Simulation summary

According to DFT (r2SCAN), tetragonal SnIn4CoSr (space group P4/mmm) (ISPIN = 1) has a bulk modulus of 58 GPa.
According to DFT (r2SCAN), tetragonal FeMn2Se4 (space group I-42m) has a density of 4.66 g/cm³, an energy above competing phases of 107 meV/atom, a cohesive energy of 3.63 eV/atom and a states at Fermi level of 0.35 per eV per atom.